First-principles data

Compound; Case; Theory; Remark; ⁷¹Ga quadrupole coupling constant (C_Q) [MHz]; Quadrupolar asymmetry parameter ηQ
low-density amorphous InGaZnO4 (5.53 g/cm³); "Ga atom (bonded to 4 O; to 5 O without the defect; 2.07 Å from the defect) at an O vacancy holding one H (charge +1; as H on metal; the missing O was bonded to 3 Ga and 1 Zn; nearest metals Ga at 2.1 Å, Zn at 2.2 Å, Ga at 2.4 Å, Ga at 2.5 Å and Ga at 3.1 Å)"; r2SCAN; "such values missed their lab check; a learned potential made the glass; the structure isn't a minimum in HSE06"; -11.5; 0.33